Computed values

[r2SCAN] As on Ga's site with added H near the interface of Al2O3 on As-terminated In0.5Ga0.5As(001), 8.3 Å into the In0.5Ga0.5As from interface 1, the upper As-terminated (001) face of In0.5Ga0.5As against Al2O3 (remark: one site in one model; one charge is only metastable; the same calculation in HSE06 missed its lab check): transition level above valence band of In0.5Ga0.5As (0/-1) = 0.40 eV